DFT results

Si28B6P4O75 glass (a borophosphosilicate with Si, B and P in the atomic proportions 14:3:2), one NO molecule, at one cell's bottleneck, in a ring of 7 Si, 1 B, 1 P and 9 O atoms, centred 2.21 Å from the nearest atom of the undisturbed glass, closest contact N to B 2.52 Å by PBE0-D3(BJ) on r²SCAN+rVV10 geometries (remark: not checked against measurements; the glass is a bond-switching model; the search can miss sites where the gas takes an electron or reacts) → barrier to permeation (highest point of the easiest path through the glass, relative to the free gas) 0.56 eV, barrier to diffusion (highest point of the easiest path through the glass, relative to the lowest site) 0.81 eV
InAlP2 (P-4m2) with Zn on 6.25% of the Al sites (6.8×10²⁰ cm⁻³), ordered alloy, periodic array of neutral dopants, at the undoped r2SCAN lattice, no spin-orbit coupling by HSE06 on r²SCAN geometries (remark: this method missed its lab check) → computed change in the band gap on doping (between the host-like band edges) -0.047 eV
monoclinic zirconium oxide, Ge_Zr–Ta_Zr complex, charge 0, spin 1/2, about C1 symmetry, nucleus: Ta with 7 O at 1.96 to 2.25 Å, part of the defect, 3.89 Å from the atom with the most spin by HSE06 (remark: this charge is never the stable one) → net spin on the atom (in its Voronoi cell) 0.008 electrons, net d spin on the atom (in its PAW sphere) 0.008 electrons
ScF3 (100) facet at its site of sixfold coordination, reaction Sc* + 3 F* + 3 Si(CH3)3(OCH3)(g) → Sc vacancy + Sc(OCH3)3(g) + 3 SiF(CH3)3(g) at a top Sc atom (originally bonded to 6 F), 1.62 nm² slab cell by rev-vdW-DF2//r²SCAN+rVV10 (remark: r2SCAN+rVV10 missed its lab check on which materials etch; includes a rearrangement of the surface; the vacancy's form may be peculiar to r2SCAN+rVV10) → overall reaction energy per atom removed 4.37 eV
alpha-Al2O3 (R-3c), Ge on Al's site next to Hf on Al's site, charge -1, spin 1/2, about C3 symmetry, nucleus: O with 4 Al at 1.86 to 1.98 Å, 3.02 Å from the atom with the most spin, mean of 3 alike by r²SCAN on HSE06 geometries (remark: in a test radical the isotropic part was over 25% off the all-electron value) → isotropic ¹⁷O hyperfine coupling a -22.2 MHz, axial ¹⁷O hyperfine coupling b (A∥ = a + 2b) -2.84 MHz
t-HfO2 (101) slab in vacuum (P42/nmc, 6 cation layers), indexed on a 3.6 × 3.6 × 5.2 Å cell, with 2 H2O taken up on each face, doped with 1 Si for Hf per 45 Å² cell, dopants in the second cation layer at the face with the lower vacuum level before doping by PBEsol on r²SCAN+rVV10 geometries (remark: the same calculation in r2SCAN+rVV10 missed its lab check) → segregation energy from the film's middle (negative if favorable) -0.335 eV per Si
reaction Si2H6* → 2 SiH3* on Si-terminated PtSi(011) (axes b < a < c) precovered with 17.7 Pt per nm², slab cell with a surface area of 1.58 nm² by harmonic transition-state theory on rev-vdW-DF2 (remark: this method missed its lab check on clean surfaces' barriers; a bond is so stretched that an adsorbate may be little more than its pieces; only an estimate, as no saddle converged; may be too fast, as any rise to the separated fragments isn't counted; a reactant or product has no intact minimum) → log10 of the backward rate constant in s⁻¹ (300 °C, per site at unit coverages) -15.4
dimerized Ge(100) (2×1) with a monolayer of H, one on each dimer atom, F atom (in ClFH; bonded to Cl) of reacted ClF3 (split into ClF (on H) and 2 × F (on Ge)), 0.78 nm⁻² coverage by r²SCAN on r²SCAN+rVV10 geometries (remark: other products may be lower) → Bader charge of F (ground state) -0.49 e
the gas-phase reaction AuMe3(PF3) → AuMe3 + PF3 by ωB97M-V//PBE0-D3(BJ) (remark: this method missed its lab check) → Gibbs energy of reaction at 500 K and 1 bar 19 kJ/mol, Gibbs energy of reaction at 700 K and 1 bar -16 kJ/mol
the reaction SiH4* → SiH3* + H* on Si-terminated tetragonal WSi2(112) precovered with 18.5 W per nm², 1.24 nm² cell by optB88-vdW//rev-vdW-DF2 (remark: the same calculation in rev-vdW-DF2 missed its lab check on clean surfaces' barriers; the surface itself rearranges; the layer rearranges into a higher form than its reference, and a lower one may exist; the layer is metastable; only an estimate, as no saddle converged) → energy of the transition state relative to the gas-phase reactant -2.26 eV
Cu (copper) (#225), pair of substitutional Ag and S atoms on the Cu sublattice, cell with 108 lattice sites, actual separation 3.59 Å, nominal site separation 3.57 Å, 4 mutual host neighbours by r2SCAN → change in the relaxation volume on pairing -0.2 Å³, largest displacement of a host atom 0.08 Å, Bader charge of Ag -0.18 e, shortest Ag-Cu distance 2.58 Å, displacement of Ag off the lattice site 0.02 Å, Bader charge of S -0.76 e
TiC (Fm-3m), Cl trapped at a vacancy of Ti, Cl next to 5 Ti and 6 C, host C displaced off the lattice sites, including the vacancy's formation, Cl taken from HCl with release of H2, removed Ti referred to the pure element by r2SCAN (remark: not checked against measurements) → solution energy (without zero-point energy) 6.94 eV, solution energy (with zero-point energy) 6.96 eV